First-principles data

## Sb2Te2S in R-3m, (01-111) surface, ending in Te over Sb
r²SCAN+rVV10 results
outward relaxation of surface Te atoms relative to the slab center: -0.03 Å